| Formula | Case | Theory | Remark | Free-surface segregation energy from a substitutional site in bulk WSi2 (negative if bound) (solute on the WSi2 fracture surface) [eV] |
|---|---|---|---|---|
| tetragonal WSi₂(110) ∥ 3C-SiC(111) (Si-terminated) coincidence interface with Co on an Si site | one solute atom per 0.71 nm², matched at 4:9 surface cells, rotated by 0.2°, SiC strained by -1.7% and -2.5% | r²SCAN | not checked against measurements; an idealized interface, with no sites tried inside the SiC; may not be fully relaxed | -1.42 |